First-principles data

Ti3Cu4Al2 (P-3m1); PBEsol+DMFT; largest lasting moment of a d shell in the paramagnet 0.474 μB; largest instantaneous moment of a d shell 1.704 μB; mass enhancement of the quasiparticles 1.423
Fe3Sn (P63/mmc), (10-10) facet, t_film = 4.6 Å; PBEsol+DMFT; largest lasting moment of a d shell in the paramagnet 2.159 μB; largest instantaneous moment of a d shell 2.535 μB
Ir2Rh (P-3m1); PBEsol+DMFT; largest lasting moment of a d shell in the paramagnet 0.109 μB; largest instantaneous moment of a d shell 1.288 μB; mass enhancement of the quasiparticles 1.073
Ti3Mn3SiAs2 (P-62m); PBEsol+DMFT; largest lasting moment of a d shell in the paramagnet 1.471 μB; largest instantaneous moment of a d shell 2.446 μB
WCrMn4 (F-43m), neutral manganese-on-tungsten antisite, cell size N_atoms = 24; PBEsol+DMFT; largest lasting moment of a d shell in the paramagnet 1.521 μB; largest instantaneous moment of a d shell 2.619 μB
VIr3 (Pm-3m), iron substitutional on iridium, with 4.17% iron; PBEsol+DMFT; largest lasting moment of a d shell in the paramagnet 0.638 μB; largest instantaneous moment of a d shell 1.935 μB
CoAl6Si2 (P-62m); PBEsol+DMFT; largest lasting moment of a d shell in the paramagnet 0.033 μB; largest instantaneous moment of a d shell 1.300 μB
BeCu3Se2Te2 (C2); PBEsol+DMFT; largest lasting moment of a d shell in the paramagnet 0.013 μB; largest instantaneous moment of a d shell 0.402 μB; mass enhancement of the quasiparticles 1.006